HSE06-D3//r2SCAN+rVV10 predicts that PCl3 adsorbed on α-quartz SiO2(0001) with 9.7 geminal silanols per nm² (coverage 0.70 per nm², intact) (remark: the same calculation in r2SCAN+rVV10 missed its lab check) has an adsorption energy (negative if bound) of -0.37 eV. rev-vdW-DF2//r2SCAN+rVV10 gives H-covered Mo(110) at a coverage of 10.7 H atoms/nm², starting from the clean surface (simulation cell with a 0.84 nm² cross-section parallel to the surface) (remark: r2SCAN+rVV10 missed its lab check on level shifts) a φ of 4.85 eV and a work function change relative to the unmodified surface of 0.08 eV.